First-principles data

With hybrid DFT (HSE06), we obtain for a Ba-on-Al substitution (Ba$_{\mathrm{Al}}$) in cubic Al$_{8}$SbAs$_{7}$ in F$\bar{4}$3m (ordered-alloy host, Wyckoff position 16e, coordinated by 4 As atoms (mean bond length 2.48 Å)) (remark: not checked against measurements) a zero phonon line (electron capture at charge 0) of 0.97 eV, a relaxation energy (electron capture at charge 0) of 0.23 eV, a mean phonon energy (electron capture at charge 0) of 27 meV, a classical barrier to nonradiative capture (electron capture at charge 0) of 0.59 eV, an emission peak if radiative (electron capture at charge 0) of 0.74 eV and an emission width at 300 K (electron capture at charge 0) of 0.27 eV.
With DD-RSH-CAM, we obtain for C in an interstitial position (C$_{\mathrm{i}}$) in cubic Ga$_{7}$AlAs$_{8}$ in F$\bar{4}$3m (ordered alloy) (remark: a lower state may be missing; this method missed its lab check on levels) a zero phonon line (hole capture at charge -1) of 1.05 eV, a relaxation energy (hole capture at charge -1) of 0.37 eV, a mean phonon energy (hole capture at charge -1) of 38 meV, a lower bound on the Huang Rhys factor (hole capture at charge -1) of 9.6, a classical barrier to nonradiative capture (hole capture at charge -1) of 0.32 eV and an emission peak if radiative (hole capture at charge -1) of 0.68 eV.
With r2SCAN with HSE06 band edges + a polaron self-interaction correction, we obtain for a Be-on-Al substitution (Be$_{\mathrm{Al}}$) in yttrium aluminum garnet (Y$_{3}$Al$_{5}$O$_{12}$) (Wyckoff position 24d, coordinated by 4 O at an average distance of 1.77 Å) (remark: this method missed its lab check on levels) a zero phonon line (electron capture at charge 0) of 4.60 eV, a relaxation energy (electron capture at charge 0) of 1.36 eV, a mean phonon energy (electron capture at charge 0) of 67 meV, a lower bound on the Huang Rhys factor (electron capture at charge 0) of 20.4, a classical barrier to nonradiative capture (electron capture at charge 0) of 1.93 eV and an emission width at 300 K (electron capture at charge 0) of 0.76 eV.
With DD-RSH-CAM, we obtain for interstitial Au in zinc-blende ZnSe in F-43m (remark: a lower state may be missing; a charge may not be stable; this method missed its lab check on levels) a zero phonon line (hole capture at charge 0) of 2.91 eV, a relaxation energy (hole capture at charge 0) of 0.72 eV, a mean phonon energy (hole capture at charge 0) of 18 meV, a classical barrier to nonradiative capture (hole capture at charge 0) of 1.68 eV, an emission peak if radiative (hole capture at charge 0) of 2.20 eV and an emission width at 300 K (hole capture at charge 0) of 0.46 eV.
Calculations on a Re-on-As substitution (Re$_{\mathrm{As}}$) in alpha-diarsenic triselenide (Wyckoff position 4e, coordinated by 3 Se at 2.43 Å on average) with r2SCAN+rVV10 with HSE06 band edges (remark: a lower state may be missing) yield a zero phonon line (hole capture at charge -1) of 1.26 eV, a relaxation energy (hole capture at charge -1) of 0.36 eV, a mean phonon energy (hole capture at charge -1) of 18 meV, a lower bound on the Huang Rhys factor (hole capture at charge -1) of 20.2, a classical barrier to nonradiative capture (hole capture at charge -1) of 0.56 eV and an emission width at 300 K (hole capture at charge -1) of 0.33 eV.
With hybrid DFT (HSE06), we obtain for a Mn-on-Al substitution (Mn$_{\mathrm{Al}}$) in cubic InAl$_{3}$P$_{4}$ in P$\bar{4}$3m (ordered alloy) (remark: this method missed its lab check on levels) a zero phonon line (electron capture at charge 0) of 1.87 eV, a relaxation energy (electron capture at charge 0) of 0.23 eV, a mean phonon energy (electron capture at charge 0) of 36 meV, a lower bound on the Huang Rhys factor (electron capture at charge 0) of 6.2, a classical barrier to nonradiative capture (electron capture at charge 0) of 2.97 eV and an emission peak if radiative (electron capture at charge 0) of 1.64 eV.
With r2SCAN with HSE06 band edges, we obtain for a Ru-on-In substitution (Ru$_{\mathrm{In}}$) in cubic InAl$_{3}$As$_{4}$ in P$\bar{4}$3m (ordered alloy) a zero phonon line (electron capture at charge +1) of 1.22 eV, a relaxation energy (electron capture at charge +1) of 0.19 eV, a mean phonon energy (electron capture at charge +1) of 29 meV, a lower bound on the Huang Rhys factor (electron capture at charge +1) of 6.5, a classical barrier to nonradiative capture (electron capture at charge +1) of 1.39 eV and an emission width at 300 K (electron capture at charge +1) of 0.24 eV.
Calculations on Co on Zr's site in HfZrO4 in P-1 (an ordered alloy) with hybrid DFT (HSE06) (remark: this method missed its lab check on levels) yield a zero phonon line (electron capture at charge -1) of 3.34 eV, a relaxation energy (electron capture at charge -1) of 0.99 eV, a mean phonon energy (electron capture at charge -1) of 73 meV, a lower bound on the Huang Rhys factor (electron capture at charge -1) of 13.5, a classical barrier to nonradiative capture (electron capture at charge -1) of 1.39 eV and an emission peak if radiative (electron capture at charge -1) of 2.34 eV.
With r2SCAN with HSE06 band edges, we obtain for Mn in an interstitial position (Mn$_{\mathrm{i}}$) in tetragonal barium metatitanate in P4mm (remark: the perfect host is probably unstable at 0 K; a lower state may be missing) a zero phonon line (hole capture at charge +2) of 2.76 eV, a relaxation energy (hole capture at charge +2) of 0.43 eV, a mean phonon energy (hole capture at charge +2) of 72 meV, a lower bound on the Huang Rhys factor (hole capture at charge +2) of 6.0, a classical barrier to nonradiative capture (hole capture at charge +2) of 3.15 eV and an emission width at 300 K (hole capture at charge +2) of 0.44 eV.
With r2SCAN with HSE06 band edges, we obtain for interstitial Pd in ScAl7N8 in Cm (an ordered alloy) (remark: a lower state may be missing; not converged with the cell's size) a zero phonon line (electron capture at charge +1) of 3.49 eV, a relaxation energy (electron capture at charge +1) of 0.72 eV, a mean phonon energy (electron capture at charge +1) of 69 meV, a classical barrier to nonradiative capture (electron capture at charge +1) of 2.69 eV and an emission width at 300 K (electron capture at charge +1) of 0.56 eV.
Calculations on Rh on Zn's site in Zn4SeS3 in P-43m (an ordered alloy) with hybrid DFT (HSE06) yield a zero phonon line (hole capture at charge -1) of 2.14 eV, a relaxation energy (hole capture at charge -1) of 0.43 eV, a mean phonon energy (hole capture at charge -1) of 23 meV, a lower bound on the Huang Rhys factor (hole capture at charge -1) of 19.1, a classical barrier to nonradiative capture (hole capture at charge -1) of 1.70 eV and an emission peak if radiative (hole capture at charge -1) of 1.71 eV.
Calculations on a Ni-on-Si substitution (Ni$_{\mathrm{Si}}$) in hafnon (hafnium(IV) silicate) with r2SCAN with HSE06 band edges (remark: this method missed its lab check on levels) yield a zero phonon line (hole capture at charge -2) of 3.84 eV, a relaxation energy (hole capture at charge -2) of 0.92 eV, a mean phonon energy (hole capture at charge -2) of 80 meV, a lower bound on the Huang Rhys factor (hole capture at charge -2) of 11.4, a classical barrier to nonradiative capture (hole capture at charge -2) of 2.34 eV and an emission width at 300 K (hole capture at charge -2) of 0.67 eV.
With hybrid DFT (HSE06), we obtain for Ta in an interstitial position (Ta$_{\mathrm{i}}$) in rhombohedral dibismuth triselenide (remark: a lower state may be missing; an unsure finite-size correction; this method missed its lab check on levels) a zero phonon line (hole capture at charge +4) of 0.48 eV and a relaxation energy (hole capture at charge +4) of 0.23 eV.
Calculations on Ag in an interstitial position (Ag$_{\mathrm{i}}$) in aluminium antimonide with DD-RSH-CAM (remark: a lower state may be missing; a charge may not be stable; this method missed its lab check on levels) yield a zero phonon line (hole capture at charge 0) of 1.40 eV, a relaxation energy (hole capture at charge 0) of 0.09 eV, an emission peak if radiative (hole capture at charge 0) of 1.32 eV and an emission width at 300 K (hole capture at charge 0) of 0.16 eV.
With r2SCAN with HSE06 band edges, we obtain for an Au-on-In substitution (Au$_{\mathrm{In}}$) in tetragonal InAlP$_{2}$ in P$\bar{4}$m2 a zero phonon line (hole capture at charge -2) of 1.33 eV, a relaxation energy (hole capture at charge -2) of 0.14 eV, a mean phonon energy (hole capture at charge -2) of 36 meV, a lower bound on the Huang Rhys factor (hole capture at charge -2) of 3.9, a classical barrier to nonradiative capture (hole capture at charge -2) of 2.52 eV and an emission width at 300 K (hole capture at charge -2) of 0.22 eV.
Calculations on interstitial Ta in orthorhombic Sb2Se3 in Pnma with r2SCAN+rVV10 with HSE06 band edges (remark: a lower state may be missing; an unsure finite-size correction) yield a zero phonon line (hole capture at charge +4) of 0.80 eV.
Calculations on a Si-on-S substitution (Si$_{\mathrm{S}}$) in stibnite diantimony trisulfide (at the 4c position, 3 × Sb at ⟨d⟩ = 2.75 Å) with r2SCAN+rVV10 with HSE06 band edges yield a zero phonon line (hole capture at charge -2) of 0.93 eV, a relaxation energy (hole capture at charge -2) of 0.37 eV, a mean phonon energy (hole capture at charge -2) of 18 meV, a lower bound on the Huang Rhys factor (hole capture at charge -2) of 20.2, a classical barrier to nonradiative capture (hole capture at charge -2) of 0.22 eV and an emission width at 300 K (hole capture at charge -2) of 0.33 eV.
With r2SCAN with HSE06 band edges, we obtain for a Sb-on-Se substitution (Sb$_{\mathrm{Se}}$) in cubic MgZn$_{3}$Se$_{4}$ in P$\bar{4}$3m (ordered alloy) (remark: this method missed its lab check on levels) a zero phonon line (hole capture at charge -1) of 1.34 eV, a relaxation energy (hole capture at charge -1) of 0.37 eV, a mean phonon energy (hole capture at charge -1) of 26 meV, a lower bound on the Huang Rhys factor (hole capture at charge -1) of 14.4, a classical barrier to nonradiative capture (hole capture at charge -1) of 0.63 eV and an emission width at 300 K (hole capture at charge -1) of 0.34 eV.
With r2SCAN with HSE06 band edges + a polaron self-interaction correction, we obtain for a Sr-on-B substitution (Sr$_{\mathrm{B}}$) in zinc-blende boron nitride (remark: not converged with the cell's size; this method missed its lab check on levels) a zero phonon line (electron capture at charge 0) of 3.49 eV, a relaxation energy (electron capture at charge 0) of 0.67 eV, a mean phonon energy (electron capture at charge 0) of 108 meV, a lower bound on the Huang Rhys factor (electron capture at charge 0) of 6.2, a classical barrier to nonradiative capture (electron capture at charge 0) of 2.97 eV and an emission width at 300 K (electron capture at charge 0) of 0.64 eV.
Calculations on a W-on-Pb substitution (W$_{\mathrm{Pb}}$) in B1 lead monosulfide with r2SCAN+rVV10 with HSE06 band edges (remark: a charge may not be stable; this method missed its lab check on levels) yield a zero phonon line (electron capture at charge +4) of 0.43 eV, a relaxation energy (electron capture at charge +4) of 0.16 eV and an emission width at 300 K (electron capture at charge +4) of 0.21 eV.
With DD-RSH-CAM, we obtain for a Pd-on-Mo substitution (Pd$_{\mathrm{Mo}}$) in 2H-molybdenum(IV) selenide in P6$_{3}$/mmc a zero phonon line (electron capture at charge 0) of 0.72 eV, a relaxation energy (electron capture at charge 0) of 0.04 eV, an emission peak if radiative (electron capture at charge 0) of 0.68 eV and an emission width at 300 K (electron capture at charge 0) of 0.11 eV.
With hybrid DFT (HSE06), we obtain for a Rh-on-Si substitution (Rh$_{\mathrm{Si}}$) in zircon-type ZrSiO$_{4}$ a zero phonon line (electron capture at charge 0) of 3.32 eV, a relaxation energy (electron capture at charge 0) of 0.87 eV, a mean phonon energy (electron capture at charge 0) of 76 meV, a classical barrier to nonradiative capture (electron capture at charge 0) of 1.72 eV, an emission peak if radiative (electron capture at charge 0) of 2.45 eV and an emission width at 300 K (electron capture at charge 0) of 0.64 eV.
With r2SCAN with HSE06 band edges, we obtain for a P-on-N substitution (P$_{\mathrm{N}}$) in monoclinic Al$_{7}$BN$_{8}$ in Cm (ordered alloy, 2a site coordinated by 1 B and 3 Al at an average distance of 1.83 Å) a zero phonon line (electron capture at charge +2) of 3.59 eV, a relaxation energy (electron capture at charge +2) of 2.10 eV, a mean phonon energy (electron capture at charge +2) of 48 meV, a lower bound on the Huang Rhys factor (electron capture at charge +2) of 43.8, a classical barrier to nonradiative capture (electron capture at charge +2) of 0.27 eV and an emission width at 300 K (electron capture at charge +2) of 0.87 eV.
Calculations on a W-on-Ga substitution (W$_{\mathrm{Ga}}$) in luzonite Ga$_{3}$AlAs$_{4}$ in P$\bar{4}$3m (ordered alloy) with hybrid DFT (HSE06) yield a zero phonon line (hole capture at charge 0) of 0.98 eV, a relaxation energy (hole capture at charge 0) of 0.09 eV, an emission peak if radiative (hole capture at charge 0) of 0.90 eV and an emission width at 300 K (hole capture at charge 0) of 0.16 eV.